Computed values

According to DFT (r2SCAN), the Cd(Au) defect in CaPd2Au4 (I4/mmm, #139) (1 of 16 replaced) has a density of states N(E) averaged over approximately E_F ± 0.4 eV of 0.314 states/eV per atom.

According to DFT (r2SCAN), the BaCuBSe3 (100) surface (C2/m, #12) (5.1 Å thick) has a conduction band minimum below the vacuum level of 2.83 eV.